Computed values

[HSE06] VIn3O6 (space group R-3, #148): computed band gap = 1.73 eV
[PBE0] ZrLi2TeO6 (space group R3, #146): computed band gap = 5.75 eV [experiment: band gap 4.06 eV]